{"compound": "α-cristobalite SiO2(101) with 4.9 single silanols per nm²", "system": "O atom (in C7H5O2Ru; bonded to C; one of 2 alike) of the adsorbed product of the step O-H* + RuCpEt(CO)2 → O-Ru(C5H5)(CO)2* + C2H6, coverage 0.61 per nm²", "method": "PBEsol ΔSCF on r2SCAN+rVV10 geometries", "remark": "not checked against measurements; the product may have lower forms", "core-level O 1s binding-energy shift (relative to O bonded to C in gaseous RuCpEt(CO)2) [eV]": 0.68}
{"compound": "amorphous In-Ga-Zn oxide (In:Ga:Zn = 3:2:1)", "system": "O atom (of a hydroxyl; neighbours In at 2.15 Å (which has 6 O), In at 2.19 Å (5 O), Zn at 2.42 Å (5 O); H at 0.985 Å; 0.98 Å from the defect) at interstitial H (charge +1; as a hydroxyl; nearest metals In at 2.4 Å, In at 2.6 Å, Ga at 2.6 Å, Ga at 2.6 Å and Zn at 2.7 Å)", "method": "LAK ΔSCF on r2SCAN geometries", "remark": "a learned potential made the glass; without the cell's charged background, about 0.2 eV higher per unit of positive charge", "O 1s chemical shift in binding energy, referenced to the average of all O sites in the defect-free film [eV]": 1.26}
{"compound": "clean surface of InGaZnO4 in the amorphous phase", "system": "O atom (in HO2; bonded to H and O, and to Zn of the surface) of reacted H2O2 (split into HO2 (on Zn) and H (on O)), coverage 0.86 × 10¹⁴ cm⁻²", "method": "r2SCAN ΔSCF on r2SCAN+rVV10 geometries", "remark": "not checked against measurements; one small patch, and a learned potential made the glass; other products may be lower; less sure, as electrons probably drifted into a level that the hole pulls down", "O 1s binding energy shift relative to the O atom bonded to H and O in gas-phase H2O2 [eV]": -0.80, "final-state (screening) part of the O 1s shift (relative to O bonded to H and O in gaseous H2O2) [eV]": -2.44}
{"compound": "amorphous indium gallium zinc oxide with an atomic ratio of In:Ga:Zn = 5:1:6", "system": "O atom (neighbours Ga at 1.91 Å (which has 4 O), Zn at 2.01 Å (4 O), In at 2.26 Å (5 O), In at 2.28 Å (5 O); 2.14 Å from the defect) at an O vacancy (charge +2; the missing O was bonded to 1 In, 1 Ga and 2 Zn; nearest metals Zn at 2.0 Å, Ga at 2.1 Å, In at 2.3 Å, Zn at 2.8 Å and Zn at 3.0 Å)", "method": "r2SCAN ΔSCF", "remark": "not checked against measurements; a learned potential made the glass; without the cell's charged background, about 0.2 eV higher per unit of positive charge", "O 1s chemical shift in binding energy, referenced to the average of all O sites in the defect-free film [eV]": 1.28}
{"compound": "bare cubic TaN(100), distorted", "system": "O atom (bonded to Mo, and to Ta of the surface; one of 2 alike) of intact adsorbed MoO2Cl2, coverage 0.65 per nm²", "method": "r2SCAN ΔSCF on r2SCAN+rVV10 geometries", "remark": "not checked against measurements; the thin slab distorts; the surface is metastable, as it has a lower form; the slab is probably too thin, so it may be 0.4 eV off", "O 1s binding energy plus the adsorbate-free surface's work function minus the 1s binding energy of O bonded to Mo in gaseous MoO2Cl2 [eV]": -5.00, "ΔBE_initial(O 1s) vs. O bonded to Mo in MoO2Cl2(g), with Φ of the adsorbate-free surface added [eV]": -2.32, "core-hole screening part of the O 1s CLS relative to O bonded to Mo in an isolated MoO2Cl2 molecule, with the pre-adsorption surface work function added to the binding energy [eV]": -2.68}
{"compound": "monoclinic hafnium oxide", "space_group": "P2_1/c, no. 14", "system": "Hf monovacancy next to a H interstitial, charge -1, atom: O with 1 O at 1.48 Å and 2 Hf at 2.14 to 2.15 Å, 2.1 Å from the defect", "method": "r2SCAN ΔSCF", "remark": "such values missed their lab check", "O 1s binding energy shift with respect to the corresponding site in the pristine bulk [eV]": 1.93, "O 1s core-level binding energy shift relative to the average over O sites in the perfect crystal [eV]": 1.68, "initial-state contribution to the O 1s core-level shift relative to the same site in the perfect crystal [eV]": 1.84, "final-state term of the O 1s CLS (referenced to the equivalent site in the defect-free bulk) [eV]": 0.09}
{"compound": "corundum (alumina)", "system": "Cl replacing O, charge +1, atom: O with 4 Al at 1.77 to 2.05 Å, 3.9 Å from the defect", "method": "HSE06 ΔSCF on r2SCAN geometries", "remark": "such values missed their lab check", "ΔEB(O 1s) relative to the perfect crystal [eV]": 0.72}
{"compound": "Si(100)-(2×1), with one H on each dimer atom", "system": "O atom (in O2S; bonded to S, and to Si of the surface) of reacted SO2 (inserted into a surface Si-Si bond), coverage 0.85 per nm²", "method": "r2SCAN ΔSCF on r2SCAN+rVV10 geometries", "remark": "not checked against measurements; other products may be lower", "ΔEB(O 1s) relative to S-bonded O in SO2 gas [eV]": -3.54, "O 1s CLS in the initial-state approximation, relative to O bonded to S in isolated SO2 molecules [eV]": -0.77, "O 1s BE shift due to final-state effects, referenced to O bound to S in SO2 vapor [eV]": -2.77}
{"compound": "magnesium oxide", "system": "B replacing Mg, charge -1, atom: O with 5 Mg at 1.96 to 2.05 Å, 3.0 Å from the defect", "method": "HSE06 ΔSCF on r2SCAN geometries", "remark": "such values missed their lab check", "ΔEB(O 1s) relative to the perfect crystal [eV]": -1.33}
{"compound": "o-HfO2(100) on a-SiO2", "system": "O atom (bonded to 2 Si at 1.64 to 1.65 Å with an angle of 127°; 6.2 Å into the amorphous SiO2 from the interface) in a stack", "method": "HSE06 ΔSCF", "remark": "atoms' shifts narrowly missed their lab check; one small model of the interface; includes this model's interface dipole", "shift in oxygen 1s binding energy from the average for atoms inside the orthorhombic-phase HfO2 [eV]": 1.85}
{"compound": "amorphous In-Ga-Zn oxide (In:Ga:Zn = 1:3:2)", "system": "O atom (neighbours Zn at 1.90 Å (which has 3 O), Ga at 2.02 Å (5 O), Ga at 2.13 Å (5 O), In at 2.19 Å (6 O); 3.63 Å from the defect) at interstitial H (charge -1; as H on metal; nearest metals Ga at 1.6 Å, Ga at 2.4 Å, Zn at 2.4 Å, Ga at 2.8 Å and Zn at 2.9 Å)", "method": "LAK ΔSCF on r2SCAN geometries", "remark": "not checked against measurements; a learned potential made the glass; usually not the lowest form at this charge; includes a lasting rearrangement of the glass; without the cell's charged background, about 0.2 eV higher per unit of positive charge", "O 1s chemical shift in binding energy, referenced to the average of all O sites in the defect-free film [eV]": 0.02}
{"compound": "Si4O5N2-covered Si(001)", "system": "O atom (bonded to 2 Si at 1.61 to 1.65 Å with an angle of 140°; 3.2 Å from the defect's centre; 0.5 Å into the amorphous Si4O5N2 from the interface) at interstitial H (charge -1; 0.7 Å into the Si from the interface) in a stack", "method": "PBEsol ΔSCF on HSE06 geometries", "remark": "atoms' shifts narrowly missed their lab check; one small model of the interface", "O 1s chemical shift relative to the same atom in the absence of the defect [eV]": -0.36, "O 1s ΔBE, initial-state part (with defect minus without, same atom) [eV]": -0.33, "final-state term of ΔEB(O 1s) relative to the same atom in the defect-free model [eV]": -0.03}
{"compound": "bare TiN(100)", "system": "O atom (bonded to C, and to Ti of the surface) of intact adsorbed CF3COOH, coverage 0.86 per nm²", "method": "RPBE ΔSCF on r2SCAN+rVV10 geometries", "remark": "not checked against measurements; at best metastable, as a reacted form is lower", "O 1s binding energy plus the adsorbate-free surface's work function minus the 1s binding energy of O bonded to C in gaseous CF3COOH [eV]": -5.10}
{"compound": "SiO2 on polar 4H-SiC surfaces", "system": "O atom (bonded to 2 Si at 1.59 to 1.61 Å with an angle of 153°; 4.7 Å into the amorphous SiO2 from the interface at the Si face (0001) of 4H-SiC) in a stack", "method": "PBEsol ΔSCF on HSE06 geometries", "remark": "atoms' shifts narrowly missed their lab check; one small model of the interface", "O 1s CLS vs. mean BE inside a-SiO2 [eV]": -0.27, "initial-state O 1s CLS (vs. a-SiO2 interior average) [eV]": -0.25, "final-state contribution to the O 1s core-level shift relative to the mean line inside the amorphous SiO2 [eV]": -0.02}
{"compound": "amorphous In-Zn oxide (In:Zn = 1:2)", "system": "O atom (neighbours Zn at 1.92 Å (which has 3 O), Zn at 2.00 Å (5 O), In at 2.08 Å (4 O); 3.13 Å from the defect) at interstitial H (charge -1; as H on metal; nearest metals Zn at 1.6 Å, In at 2.3 Å, In at 2.5 Å, Zn at 2.8 Å and In at 3.1 Å)", "method": "LAK ΔSCF on r2SCAN geometries", "remark": "not checked against measurements; a learned potential made the glass; the structure isn't a minimum in HSE06; usually not the lowest form at this charge; includes a lasting rearrangement of the glass; without the cell's charged background, about 0.2 eV higher per unit of positive charge", "O 1s chemical shift in binding energy, referenced to the average of all O sites in the defect-free film [eV]": 0.33}
{"compound": "SiO2 on Si(001) (model 2)", "system": "O atom (bonded to 2 Si at 1.62 to 1.64 Å with an angle of 139°; 3.2 Å from the defect's centre; 1.6 Å into the amorphous SiO2 from the interface) at a Si dangling bond (backed by three Si, a centre of the Pb family) (charge -1; 1.2 Å into the Si from the interface) in a stack", "method": "r2SCAN ΔSCF on HSE06 geometries", "remark": "atoms' shifts narrowly missed their lab check; one small model of the interface", "O 1s core-level shift with respect to the mean binding energy in the interior of a-SiO2 without the defect [eV]": -1.38}